Computed values

ordered Hf0.5Zr0.5O2 (#7), (Y_Hf–Ti_Hf) defect complex, polar orthorhombic phase, Hf and Zr in alternate (001) planes, charge 0, spin 1/2, about C1 symmetry, nucleus: Zr with 7 O at 2.03 to 2.25 Å, 3.18 Å from the atom with the most spin; hybrid DFT (HSE06) (remark: not checked against measurements; a lower, rearranged state exists); quadrupole interaction constant eQV_zz/h for zirconium-91: -31.7 MHz; η_EFG: 0.72
m-ZrO2, (N_O–N_O) defect complex, charge +2, spin 1, on the O site with 3 Zr at a mean 2.09 Å and the O site with 3 Zr at a mean 2.09 Å, about C1 symmetry, nucleus: Zr with 5 O at 2.03 to 2.17 Å and 2 N at 2.23 to 2.38 Å, 2.23 Å from the atom with the most spin; DD-PBE0 on HSE06 geometries (remark: the ground state is unsure; the sign means little, as η is near 1); quadrupole interaction constant eQV_zz/h for zirconium-91: 40.6 MHz